Compound & Space group & System & Functional & Remark & Result \\
\hline
La₃Li (110) & Pm3̄m & - & PBE & - & vacuum work function 2.87 eV \\
Cu2ZrGa & Fm-3m & - & PBE & - & average volume per atom 15.2 Å³ per atom \\
Ga₂LaNi & Cmcm & - & r2SCAN & - & ρ 7.26 g cm⁻³; cohesive energy 4.21 eV per atom; DOS(EF) 0.492 per eV per atom \\
ZnAl & P4/nmm & (102) surface & PET-MAD & - & ΔE_ads of undissociated H₂O (relaxed and computed with an ML potential) -0.36 eV \\
Si(111) with 1/3 ML each of As, H and Sb under +0.5% strain & - & - & VASP (PBE) & counted from the hydrogen-terminated face & surface stress increment 0.251 N/m \\
4H-SiC, doped with 10^17.6 cm⁻³ Al, grown at 1400 °C with anion share 1 and 10^−1 bar of hydrogen, annealed at 1200 °C & - & - & HSE06 with charged-cell correction & hydrogen from H2 or its compound with the anion, whichever gives it the lower chemical potential & acceptor level above the valence band maximum 0.213 eV \\
F₆K₂Zr & C2/c & - & r2SCAN & - & magnetization M 0.00 Bohr magnetons per atom \\
fcc H₂Sc (331) & - & - & r²SCAN+rVV10 & - & E_surf 1.40 J/m^2 \\
InMg₂ & P6̄2m & - & r2SCAN & - & DOS(EF) 0.322 per eV per atom \\
Br₄CsIn₃ & Pmmn & - & r²SCAN+rVV10 & - & magnetization M 0.00 Bohr magnetons per atom \\
AuCa₂₆S₂₇ & I4/mmm & - & r2SCAN & - & ρ 2.82 g cm⁻³; cohesive energy 4.88 eV per atom \\
SiO₂ zeolite TON at 298 K and 8 bar & - & - & PBE-D3(BJ) & - & energy relative to the quartz analog 7.45 kJ/mol per T \\
monoclinic AlF₆Na₃ & - & - & PET-MAD corrected by r²SCAN, by classical dynamics & an upper limit & log10 of the Na tracer diffusion coefficient (or its upper bound) at 600 K with 2% Na vacancies, from MD with a DFT-corrected potential -7.25 cm²/s; log σ_ion (or upper bound) for Na at T = 600 K and 2% Na-site vacancy concentration -2.13 log₁₀ of S/cm \\
TiCl & R-3m & - & r²SCAN+rVV10 & - & magnetization M 0.00 Bohr magnetons per atom \\
B₅BeMoTa₂ & C2 & hydrogen in an interstitial position & r2SCAN & - & H binding energy (one added atom) -2.01 eV; change in cell volume induced by one extra hydrogen atom 3.1 Å^3; change in total magnetic moment of the cell on adding one H atom 0.00 μ_B \\
Hf2ReOs & Fm-3m & (311) surface & r2SCAN & - & E_surf 2.76 J/m^2 \\